First-principles data

Within optB88-vdW, a neutral La vacancy in LaHCl2 (P63/mmc) (32-atom cell, from the pure elements) is found to have a formation energy of 8.7 eV. Within SevenNet-0 (machine-learned potential), a neutral Ti vacancy in Ti2Te (I4/mmm) (27-atom cell, Ti-rich) is found to have a formation energy of 0.7 eV. The (010) face of orthorhombic ZnBeSe2 (Pmn21) (7.6 Å film) was studied in r²SCAN+rVV10 (remark: doubtful: it includes the strain energy of another functional's geometry), where its E_surf equals 0.6 J/m2. Within PBEsol, neutral Sb(Sn) in tetragonal SnMg4Sb (P4/mmm) (48-atom cell, from the pure elements) (remark: doubtful) is found to have a formation energy of 0.2 eV. The (101) face of tetragonal NiPt4Co (P4/mmm) (10.5 Å film) was studied in r2SCAN, where its E_surf equals 2.0 J/m2. Within PBEsol, orthorhombic NiPt5GeSi2 (Amm2) is found to have a bulk modulus of 215 GPa. Within r2SCAN, Ga(In) in tetragonal MnInCu2Se4 (I-42m) (1 in 4) is found to have a near-Fermi-level density of states (DOS, window half-width ≈ 0.4 eV) of 0.401 states/eV per atom, a spin polarisation of the electronic states near the Fermi level of 58.45 %, a total spin moment ms of the cell of 16 μ_B and a highest spin magnetic moment among all atomic sites of 4.242 μ_B. Within r2SCAN, the (110) surface of Ca3Mg2Al (P4/mmm) (5.4 Å film) is found to have a mean nearest-neighbour distance of 3.231 Å, a slab thickness between the outermost nuclei of 3.197 Å and a smallest interatomic separation of 3.198 Å. Within SevenNet-l3i5+D3(BJ) (machine-learned potential), Zn substituting for Bi in Bi2S3O12 (C2/c) (1 in 4) is found to have an energy of substitution of 1.7 eV. Within PBEsol, the (010) surface of CuInGa3 (P21/m) (5.8 Å film) is found to have a near-Fermi-level density of states (DOS, window half-width ≈ 0.2 eV) of 0.406 states/eV per atom. monoclinic Ga2In2ScN5 (Cm) was studied in r²SCAN+SOC (remark: doubtful), where its directionally averaged hole effective mass (harmonic mean) equals 0.543 m_e. Within PBEsol+D3, Br(S) (next to 3 Cu and 1 Si) in orthorhombic Cu2SiS3 (Cmc21) (1 in 18) is found to have a total spin moment ms of the cell of 0.985 μ_B and a highest spin magnetic moment among all atomic sites of 0.173 μ_B. Within HSE06+D3(BJ), an isolated sheet of monoclinic Ga5InTe4S2 (Cm) (1 layer) (remark: doubtful) is found to have an E_vac − E_CBM of 3.5 eV. Pt substituting for Ge in α-PbO2-type GeO2 (Pbcn) (1 in 16) was studied in PBEsol, where its energy of substitution equals 3.7 eV. Within r2SCAN, Nb substituting for Pd in Pd2In3 (P-3m1) (5.56% Nb) is found to have a lattice parameter a of 4.571 Å, a c of 5.578 Å, an average nearest-neighbor distance at the 11-coordinate dopant site of 2.934 Å and a ΔV_atom/V_atom of 1.067 %. A neutral P-on-Sb antisite (site 1 of 2) in In3P2Sb (P3m1) (48-atom cell) was studied in B1WC, where its calculated widest gap in the density of states around EF equals 0.426 eV and its calculated E_gap (HOMO-LUMO) equals 0.426 eV. beta-Mn2V2O7 (C2/m) was studied in PBEsol+DMFT, where its largest persistent d-electron local moment in the paramagnet equals 4.771 μ_B and its maximum equal-time d-shell moment equals 4.795 μ_B. Within HISS, cubic AlNiCoNb (F-43m) is found to have a near-Fermi-level density of states (DOS, window half-width ≈ 0.4 eV) of 0.371 states/eV per atom, a spin polarisation of the electronic states near the Fermi level of -3.28 % and a highest spin magnetic moment among all atomic sites of 1.810 μ_B. monoclinic Sr4SiGeO8 (Pc) was studied in PBEsol, where its energy relative to the composition-weighted average of Sr2SiO4 and Sr2GeO4 in their P21/c forms equals 4.170 meV/atom. The (001) surface of MgIn2 (C2/c) (20.6 Å film) was studied in PBEsol, where its E_vac − EF equals 3.9 eV. The (110) face of tetragonal CuNiRu2 (P4/mmm) (9.0 Å film) was studied in PBEsol, where its E_surf equals 2.8 J/m2. Neutral C(i) in tetragonal Y8Ca (I4/mmm) (27-atom cell, Y-rich) was studied in MS-PBEl (remark: doubtful: it includes the strain energy of another functional's geometry), where its formation energy equals -0.9 eV. tetragonal Cu2SeTe (I-42d) was studied in HSE06, where its calculated band gap equals 0.0 eV. The (101) face of tetragonal In2ZnLa3 (P4/mmm) (10.8 Å film) was studied in r2SCAN, where its near-Fermi-level density of states (DOS, window half-width ≈ 0.2 eV) equals 0.934 states/eV per atom.